DFT results

GaPt2LaSi (P4/nmm, no. 129) was studied in DFT-r2SCAN, where its nearest-neighbour Pt–Si distance equals 2.45 Å, its nearest-neighbour Pt–Ga distance equals 2.55 Å and its nearest-neighbour La–Si distance equals 3.26 Å.